DFT results

tetragonal FeCu2Ga4 (space group I4/mmm, No. 139) by LDA (remark: doubtful: it includes the strain energy of another functional's geometry) => formation energy per atom -0.09 eV/atom
cubic Ca3InO (space group Pm-3m, No. 221) by HSE06 => formation energy per atom -1.44 eV/atom
tetragonal ordered MgS0.5Se0.5 (space group P-4m2, No. 115), (100) plane strained biaxially by +1% by rSCAN => volume per atom 24.5 Å^3/atom
monoclinic ordered SrZn1.5Cd0.5O3 (space group C2, No. 5) by GW (G0W0 from PBEsol) => computed minimum direct energy gap 2.098 eV